## amorphous InGaZnO₄ generated with a cooling rate of 3 K/ps, 13 O atoms (those within 4 Å of the defect) at interstitial H (charge -1; as H on metal; nearest metals Zn at 1.8 Å, In at 2.0 Å, Zn at 2.1 Å, Ga at 3.1 Å and Ga at 3.4 Å)
r2SCAN results
remark: not checked against measurements; a learned potential made the glass; usually not the lowest form at this charge; includes a lasting rearrangement of the glass; without the cell's charged background, about 0.2 eV higher per unit of positive charge
initial-state ⟨EB(defect) − EB(no defect)⟩ for the O 1s level of the same atoms: -0.12 eV

## B-Gd co-doped wurtzite AlN with 12.5% B and 12.5% Gd on the cation sites, cell and ions relaxed to zero stress, single Al₃₆B₆Gd₆N₄₈ SQS cell
r2SCAN+rVV10 results
√(C33^D/ρ): 8.62 km/s